First-principles data

| Crystal | Symmetry | Theory | Formation energy per atom [eV per atom] |
|---|---|---|---|
| Ti4N5 | C2/m | PBE | -1.49 |